Calculations on a (110)-oriented surface of LiNb2O5 in P1 with r2SCAN meta-GGA (remark: may be polar) yield a γ_surf of 0.92 J/m2.